optB88-vdW predicts that NiNbO4 (P2/c, No. 13) has a magnetic moment of 0.2 μ_B/atom.
PBE gives a VNiSi(110) slab (F-43m, No. 216) (3.9 Å thick) a magnetic moment of 0.3 μ_B/atom.
PBEsol predicts that the (110) surface of cubic Mn3Ga (Fm-3m) (4.0 Å film) (remark: not the ground state; doubtful) has a magnetic moment of 0.6 μ_B/atom.
PBEsol gives a VPtSi(110) slab (F-43m, No. 216) (10.2 Å thick) (remark: doubtful) a magnetic moment of 0.2 μ_B/atom.
revPBE gives the (100) surface of TiNbO4 (I-4m2) (7.8 Å film) a magnetic moment of 0.0 μ_B/atom.
PBEsol gives a NiPt(11-20) slab (R-3m, No. 166) (5.3 Å thick) a magnetic moment of 0.6 μ_B/atom.
PBE predicts that a CdMnS2(100) slab (Pmn21, No. 31) (4.1 Å thick) has a magnetic moment of 1.2 μ_B/atom.
LDA gives CrPSe4 (C2/m) a magnetic moment of 0.5 μ_B/atom.
PBEsol predicts that Pd2Ni3 (C2/m, No. 12) has a magnetic moment of 0.6 μ_B/atom.
PBE gives a manganese bismuth(10-10) slab (P63/mmc, No. 194) (14.9 Å thick) a magnetic moment of 1.8 μ_B/atom.
LDA predicts that TiVO4 (I-4m2, No. 119) has a magnetic moment of 0.2 μ_B/atom.
PBEsol predicts that a Fe3Sn(0001) slab (P63/mmc, No. 194) (6.4 Å thick) has a magnetic moment of 1.7 μ_B/atom.
LDA predicts that a nanosheet of Ta3CrTe3Se5 has a magnetic moment of 0.1 μ_B/atom.
PBEsol predicts that a B2 FeCo(110) slab (4.0 Å thick) has a magnetic moment of 2.2 μ_B/atom.
PBE+D3(BJ) gives a nanosheet of VSnS3Se (P21/m, No. 11) (2 ML) a magnetic moment of 0.1 μ_B/atom.
PBE gives a Ni3In(111) slab (Pm-3m, No. 221) (8.6 Å thick) a magnetic moment of 0.2 μ_B/atom.
PBE predicts that Ti2Nb2Co3Ru (Fmmm, No. 69) has a magnetic moment of 0.5 μ_B/atom.
PBEsol predicts that MnZnSe2 (P-3m1, No. 164) has a magnetic moment of 1.2 μ_B/atom.
RPBE predicts that Mn3Sn (P63/mmc, No. 194) has a magnetic moment of 1.3 μ_B/atom.
PBE gives a hcp cobalt(10-10) slab (13.0 Å thick) a magnetic moment of 1.7 μ_B/atom.
WC predicts that CdCl2-type NiCl2 (R-3m) has a magnetic moment of 0.7 μ_B/atom.
PBE gives MnCoPd2 (Pmmm) a magnetic moment of 1.6 μ_B/atom.
RPBE predicts that BaMnAu2 (P4/mmm) has a magnetic moment of 1.1 μ_B/atom.
PBE predicts that VNbAs2Br2 (Cm, No. 8) has a magnetic moment of 0.2 μ_B/atom.